First-principles data

Within r²SCAN+rVV10, the band of the bend of OH bonded to Al (mixed with the symmetric Al-O stretch of OH bonded to Al; skeletal bend at Al bonded to four O; the higher in wavenumber of 2 such; one mode per cell) at the reacting site before the step Al-O-H* + HfCl4 → Al-O-HfCl3* + HCl (earlier: AlMe3 monomer binds at O-H and loses Me as CH4, then H2O replaces the grafted group's Me with OH, releasing CH4 (twice)) on α-cristobalite SiO2(101) with 4.9 single silanols per nm² (1.6 nm² cell) (remark: such values missed their lab check in r2SCAN+rVV10; less sure, as it couples to atoms that were held) is found to have a harmonic wavenumber of 797 cm-1 and a harmonic wavenumber with D in place of H of 769 cm-1.